Simulation summary

compound & space group & case & method & magnetic moment [Bohr magnetons per atom] \\
\hline
Y2FeC2 & C2/m & spins alternating (100) planes & r2SCAN & 0.00 \\
Mn₄CoIr₇ & #5 & same cell size and shape as Ru₄CoIr₇ & r2SCAN & 1.07 \\
MnGeSe4 & P2/m & spins alternating (100) planes & v2-sregTM & 0.00 \\
TiMn₂Pt & #123 & ↑↑↓↓ & PBEsol & 0.00 \\